First-principles data

LAK on r2SCAN geometries predicts that the 60 In atoms in amorphous In-Zn oxide (In:Zn = 5:1) (defect-free, quenched sample 3) (remark: such values missed their lab check, which had only other elements; a learned potential made the glass) has a site-averaged absolute value of C_Q for ¹¹⁵In (all In sites) of 208 MHz, a ⟨abs(C_Q)⟩ of ¹¹⁵In over the 28 sites with 5 In–O bonds each of 210 MHz and a ⟨abs(C_Q)⟩ of ¹¹⁵In over the 30 sites with 6 In–O bonds each of 201 MHz.